* tetragonal SrTiO3(001) (clean, TiO2-terminated), etch step Cl2(g) → Cl (on 1 O and 1 Ti) + Cl (on 1 Ti) (Cl2 breaking its Cl-Cl bond), 1.21 nm² cell: r2SCAN+rVV10 zero-point correction to the activation barrier from the adsorbed state 0.00 eV, ZPE correction to the transition-state energy (vs. separated reactants) 0.03 eV, zero-point correction to the adsorption energy before reaction 0.03 eV, difference in zero-point vibrational energy between the product and the separated reactants 0.04 eV
* NiSi2 (Fm-3m), free-standing [110] NW (diameter 1.97 nm), 89 atoms per repeat, as Ni30Si59, 300 K, current along the wire: r2SCAN (remark: not checked against measurements; the k-mesh may miscount a channel) ballistic conductance at E − E_F = -0.2 eV 17.9 G₀, ballistic conductance at E − E_F = -0.1 eV 20.1 G₀, ballistic conductance at E − E_F = +0.1 eV 19.4 G₀, ballistic conductance at E − E_F = +0.2 eV 19.2 G₀
* wurtzite-type Al0.75Sc0.25N substituted with calcium on 18.8% of the cation sites and compensating nitrogen vacancies on 6.25% of the nitrogen sites, stress-free, one quasi-random Al27Sc12Ca9N45 cell: r2SCAN+rVV10 ECN of Al 3.9, mean bond length around Al 1.924 Å, ECN of Ca 4.3, mean bond length around Ca 2.348 Å, ECN of Sc 4.4, mean bond length around Sc 2.116 Å
* cerium-doped Hf0.5Zr0.5O2 in the polar Pca2_1 phase, Ce on 12.5% of cation sites, stress-free, one quasi-random Hf14Zr14Ce4O64 cell, lowest unconstrained path found for polarization reversal in 32 formula units: r2SCAN+rVV10 (remark: not checked against measurements; may be too low; the saddle is unconfirmed) ΔE_sw (switching barrier) 37.8 meV per formula unit
* CoSn-type NiIn: RPBE (remark: not checked against measurements) product of bulk resistivity and electron mean free path for current along a, with constant mean free path 32.8 ×10⁻¹⁶ Ω m², c-axis ρ₀λ figure of merit in the constant-mean-free-path approximation 6.34 ×10⁻¹⁶ Ω m², orientation-averaged ρ₀λ figure of merit in the constant-mean-free-path approximation 13.7 ×10⁻¹⁶ Ω m²
* isolated neutral Be–N diatomic system, lowest electronic state found, spin-unrestricted: scalar-relativistic r2SCAN mean-square total spin ⟨S²⟩ at a distance of 1.2 Å 0.76, mean-square total spin ⟨S²⟩ at a distance of 1.3 Å 1.08
* Ru (P6_3/mmc), N atom adsorption on the (0001) surface, unreconstructed, with the B step (close-packed, with a triangular microfacet), on the vicinal (01-19) surface with terraces 10.5 Å wide on average, between A and B steps in turn, one N per 8.1 Å of step, with N in the terrace's middle, in an hcp hollow, bonded to 3 Ru of the terrace: PBEsol (remark: converged only to about 0.04 eV) work function change relative to the clean surface 0.04 eV
* gas-phase reaction WBr6 → WBr5 + Br: PBE0-D3(BJ) (remark: spin-orbit coupling is treated only roughly) ΔH_diss(298 K) of the bond 137.0 kJ/mol, ΔS of reaction at T = 298 K and p = 1 bar 154 J/(mol K)
* reaction AlH2(Cp)* → AlH(Cp)* + H* on Al-terminated γ-TiAl(110): r2SCAN+rVV10//rev-vdW-DF2 (remark: the same calculation in rev-vdW-DF2 missed its lab check; a bond is so stretched that an adsorbate may be little more than its pieces; the saddle has no imaginary mode on a rigid slab; the path may not begin at the reactant's pose; the slab's lower magnetic state isn't used) energy barrier for the surface reaction from the adsorbed initial state 0.24 eV
* substitutional Al on Sc sites at the Al3Sc(111)/O-terminated α-quartz SiO2(0001) coincidence interface, most stable site, one antisite atom per 0.87 nm², matched at 3:4 surface cells, rotated by 30°, SiO2 strained by 1.7% and 1.7%: r2SCAN (remark: an idealized interface, with no sites tried inside the SiO2; the partner has distorted; a lower structure may exist) distance from the Al antisite atom to the nearest O atom 1.92 Å, minimum Al-Al interatomic distance measured from the antisite atom 2.61 Å, Voronoi polyhedron volume, Al antisite 19.1 Å3
* ZnO, Si substituting for Zn next to Sn substituting for Zn (SiZn–SnZn), charge +2: r2SCAN (remark: such values missed their lab check, which had only other elements) mean initial-state Zn 2p binding energy shift of 2 atoms at 2.7 Å from the defect centre, relative to the pristine crystal 1.09 eV, mean initial-state Zn 2p binding energy shift of 2 atoms at 2.9 Å from the defect centre, relative to the pristine crystal 1.33 eV, initial-state Zn 2p BE shift vs. pristine bulk (one atom, 4.0 Å from defect center) 0.89 eV, initial-state Zn 2p BE shift vs. pristine bulk (one atom at 4.1 Å from the defect center, lower-valued of 2 distinct environments there) 1.02 eV, Zn 2p BE(defective) − BE(pristine), initial state only, single atom, higher-valued of 2 kinds of site at 4.1 Å from the defect centre 1.13 eV, initial-state Zn 2p BE shift vs. pristine bulk (one atom, 4.2 Å from defect center) 1.02 eV
* the gas-phase dissociative ionization e⁻ + ZrCl2 → ZrCl + Cl⁺ + 2 e⁻: CCSD(T)//ωB97X-D3(BJ) (remark: not checked against measurements; a ground state's spin is unsure) E_th (thermochemical, 0 K) 18.35 eV
* gas-phase ion-pair formation e⁻ + WO(OMe) → W(OMe)⁺ + O⁻ + e⁻: B2GP-PLYP-D3(BJ)//ωB97X-D3(BJ) (remark: not checked against measurements) E_th (thermochemical, 0 K) 13.46 eV
* second transition state in the aqueous cleavage of the Si-O bond of SiF3-OSiH3 (a cluster model of SiO2) by HO2⁻ (keeping its O-O bond), 3 further explicit waters, etchant at 1 mol/L, associative path; at this point: Si-O forms: ωB97M-V/SMD//B3LYP-D4 Si-O Wiberg bond order (bond to the leaving group) 0.64, IAO-derived charge of the silicon center 1.99 e, IAO partial charge of the leaving oxygen atom -1.02 e, Wiberg bond index (WBI) for the incipient Si–O bond 0.06
* clean a-InGaZnO4 slab, surface Zn atom (bonded to 3 O, and to O of the adsorbate; 1.6 Å below the adsorbate-free surface's top heavy atom) beside intact adsorbed H2O, coverage 0.86 per nm²: HSE06 ΔSCF on r2SCAN+rVV10 geometries (remark: its lab check passed, but had no case like this; one small patch, and a learned potential made the glass; at best metastable, as a reacted form is lower) E_B(Zn 2p3/2) − E_B(substrate Zn 2p3/2) 0.45 eV
* non-crystalline Ga-Zn oxide of metal composition Ga:Zn = 1:1, metal with a share of the trapped electrons at an O vacancy holding one H (charge -1; with two electrons trapped on metals): LAK ΔSCF on r2SCAN geometries (remark: not checked against measurements; a learned potential made the glass; most sites are probably less stable than at charge +1) 1σ of the Ga 2p CLS (N = 8 sites with Ga as that atom) 0.29 eV, 1σ of the Zn 2p CLS (N = 4 sites with Zn as that atom) 0.42 eV